First-principles data

[DFT-HSE06] Fe8Si (I4/mmm), (101) surface, 12.5 Å film: magnetic moment = 2.51 μB per atom
[HISS] monoclinic F4LiMn (P2_1/c): magnetic moment = 0.67 μB per atom
[r2SCAN+SOC] UCuBi2 (P4/nmm), (100) surface, 4.5 Å film (remark: not the ground state): magnetic moment = 0.71 μB per atom
[DFT-PBEsol] orthorhombic FeSb2 (010) (Pnnm), 12.9 Å thick (remark: doubtful): magnetic moment = 0.18 μB per atom
[DFT-r2SCAN] tetragonal Cr4Ni5Rh4 (110) (I4/m), 19.4 Å thick: magnetic moment = 0.90 μB per atom
[PBEsol+SOC] Nd2Ni2Al (Immm): magnetic moment = 1.37 μB per atom
[r2SCAN+rVV10] tetragonal Al3Co2Zn (110) (P4/mmm), 6.1 Å thick: magnetic moment = 0.33 μB per atom
[DFT-PBEsol] Cd2CuP2O8 (P-1), (001) surface, 13.0 Å film: magnetic moment = 0.08 μB per atom
[OFR2] orthorhombic Cr3Mn3RuV (Pmmm) (remark: doubtful): magnetic moment = 0.51 μB per atom
[HSEsol] Mn3Co4Ga (I4/mmm), (100) surface, 4.0 Å film: magnetic moment = 2.54 μB per atom
[DFT-HSE06] trigonal CoRh (P-3m1): magnetic moment = 1.27 μB per atom
[HSE03] tetragonal O4SnV (100) (I4_1md), 9.8 Å thick: magnetic moment = 0.17 μB per atom